First-principles data

Q: What does transition-state theory on ωB97M-V//r2SCAN+rVV10 give for SiHCl3 adsorbed on amorphous SiO2 after drying, with exposed, strained Si and a free OH coverage of 1.4 per nm² (1.45 nm² cell) (remark: not checked against measurements; one patch of a glass that a learned potential made; the slab has a lower form)?
A: The Arrhenius E_a for molecular desorption at 250 °C is 0.52 eV, the base-10 logarithm of the rate constant for desorption of the intact molecule in s⁻¹ at 150 °C is 9.8, the base-10 logarithm of the rate constant for desorption of the intact molecule in s⁻¹ at 250 °C is 11.0, the base-10 logarithm of the rate constant for desorption of the intact molecule in s⁻¹ at 350 °C is 11.8 and the base-10 logarithm of the rate constant for desorption of the intact molecule in s⁻¹ at 450 °C is 12.3.

Task: estimate the transition-state theory on ωB97M-V//r2SCAN+rVV10 result for tetrakis(dimethylamido)hafnium adsorbed on a-HfO2 (6.7 OH/nm²) (1.19 nm² cell) (remark: not checked against measurements; includes a rearrangement of the surface; one patch of a glass that a learned potential made).
Answer: Arrhenius E_a for molecular desorption at 250 °C 2.11 eV, base-10 logarithm of the rate constant for desorption of the intact molecule in s⁻¹ at 150 °C -1.6, base-10 logarithm of the rate constant for desorption of the intact molecule in s⁻¹ at 250 °C 3.3, base-10 logarithm of the rate constant for desorption of the intact molecule in s⁻¹ at 350 °C 6.5 and base-10 logarithm of the rate constant for desorption of the intact molecule in s⁻¹ at 450 °C 8.9

Q: What does transition-state theory on optB88-vdW//r2SCAN+rVV10 give for Mo(CO)6 adsorbed on a full inhibitor layer of isopropanol (bound by iPrOH + OH* → C3H7O* + H2O; 3.6 per nm²) on a-Al2O3 (7.2 OH/nm²) (1.11 nm² cell) (remark: not checked against measurements; one patch of a glass that a learned potential made; the slab has a lower form; with estimated vibrations)?
A: The Arrhenius E_a for molecular desorption at 250 °C is 0.50 eV, the base-10 logarithm of the rate constant for desorption of the intact molecule in s⁻¹ at 150 °C is 10.5, the base-10 logarithm of the rate constant for desorption of the intact molecule in s⁻¹ at 250 °C is 11.6 and the base-10 logarithm of the rate constant for desorption of the intact molecule in s⁻¹ at 350 °C is 12.4.

Task: estimate the transition-state theory on optB88-vdW//r2SCAN+rVV10 result for tetrakis(dimethylamido)titanium adsorbed on amorphous Si3N4 with 4.3×10¹⁴ cm⁻² NH2 and 4.3×10¹⁴ cm⁻² NH (1.16 nm² cell) (remark: not checked against measurements; one patch of a glass that a learned potential made; the slab has a lower form).
Answer: Arrhenius E_a for molecular desorption at 250 °C 1.03 eV, base-10 logarithm of the rate constant for desorption of the intact molecule in s⁻¹ at 150 °C 6.1, base-10 logarithm of the rate constant for desorption of the intact molecule in s⁻¹ at 250 °C 8.5, base-10 logarithm of the rate constant for desorption of the intact molecule in s⁻¹ at 350 °C 10.1 and base-10 logarithm of the rate constant for desorption of the intact molecule in s⁻¹ at 450 °C 11.2

Q: What does transition-state theory on r2SCAN+rVV10 give for isopropoxodimethylaluminium adsorbed on a full inhibitor layer of acetylacetone (enol) (bound by Hacac → C5H7O2* + ½ H2; 2.5 per nm²) on clean (0001) facet of Ru (1.57 nm² cell) (remark: not checked against measurements; with estimated vibrations)?
A: The Arrhenius E_a for molecular desorption at 250 °C is 1.55 eV, the log10 of the attempt frequency for molecular desorption in s⁻¹ at 250 °C is 19.6, the base-10 logarithm of the rate constant for desorption of the intact molecule in s⁻¹ at 150 °C is 1.1, the base-10 logarithm of the rate constant for desorption of the intact molecule in s⁻¹ at 250 °C is 4.7 and the base-10 logarithm of the rate constant for desorption of the intact molecule in s⁻¹ at 350 °C is 7.0.

Task: estimate the transition-state theory on rev-vdW-DF2//r2SCAN+rVV10 result for Mo(C6H6)2 adsorbed on a full inhibitor layer of bis(dimethylamino)dimethylsilane (bound by SiMe2(NMe2)2 → SiC6H17N2* + ½ H2; 2.0 per nm²) on bare Mo(110) (1.54 nm² cell) (remark: not checked against measurements; a structure isn't fully relaxed; with estimated vibrations).
Answer: Arrhenius E_a for molecular desorption at 250 °C 0.46 eV, base-10 logarithm of the rate constant for desorption of the intact molecule in s⁻¹ at 150 °C 10.9, base-10 logarithm of the rate constant for desorption of the intact molecule in s⁻¹ at 250 °C 12.0 and base-10 logarithm of the rate constant for desorption of the intact molecule in s⁻¹ at 350 °C 12.7

Task: estimate the transition-state theory on optB88-vdW//r2SCAN+rVV10 result for (cyclopentadienyl)tris(dimethylamido)hafnium adsorbed on a full inhibitor layer of methanethiol (bound by MeSH → CH3S* + ½ H2; 8.1 per nm²) on bare W(110) (1.48 nm² cell) (remark: not checked against measurements; with estimated vibrations).
Answer: Arrhenius E_a for molecular desorption at 250 °C 0.79 eV, base-10 logarithm of the rate constant for desorption of the intact molecule in s⁻¹ at 150 °C 9.7, base-10 logarithm of the rate constant for desorption of the intact molecule in s⁻¹ at 250 °C 11.5 and base-10 logarithm of the rate constant for desorption of the intact molecule in s⁻¹ at 350 °C 12.7